Computed values

Task: estimate the AM05 result for Ba$_2$ZrTaO$_6$ [#123].
Answer: electronic density of states near the Fermi level (within about 0.2 eV) 0.188 states/eV per atom

Task: estimate the PBEsol result for EuGe2-type barium silicide (biaxially strained by -3% in the (0001) plane).
Answer: electronic density of states near the Fermi level (within about 0.2 eV) 0.301 states/eV per atom and average Fermi velocity 5.606 10⁵ m/s